GGA-PBEsol run on ordered HfTa0.5Nb0.5C2 (space group I4/mmm, tetragonal), point defect N_i^0, 32-atom cell finished: electronic density of states near the Fermi level (within about 0.4 eV) = 0.278 states/eV per atom
r²SCAN run on RuCuAl2 (space group Fm-3m), (110) surface, 4.2 Å film finished: average nearest-neighbour interatomic distance = 2.553 angstrom, vertical distance between the film's topmost and bottommost nuclei = 2.396 angstrom, minimum interatomic distance = 2.539 angstrom
r²SCAN run on AgLiK2Rb2As2 (space group P-1, triclinic) finished: bulk modulus B = 20 GPa
r²SCAN run on BaAs2P (space group C2/m) finished: hole eff. mass (directional harmonic avg.) = 0.578 m_0
PET-OMAD-S (machine-learned potential) run on La7Sr (space group Immm, orthorhombic) (remark: doubtful: it relaxed to a cell whose proportions differ from the given one's by over 8%) finished: lowest q = 0 optical phonon frequency ν_opt (minus sign if imaginary) = -26.98 cm^-1
BEEF-vdW run on ordered Mg0.5Zn1.5Ga (space group Immm, orthorhombic), point defect Sn_Mg, 1 in 6 finished: electronic density of states near the Fermi level (within about 0.4 eV) = 0.305 states/eV per atom
HSE06 run on Al3BNP3 (space group Cm), (010) surface, 8.7 Å film finished: electron affinity χ = 4.24 eV
r²SCAN run on CuLuO2 (space group P63/mmc, hexagonal), point defect Cu_Lu^0, 32-atom cell, from the pure elements finished: formation enthalpy = 8.75 eV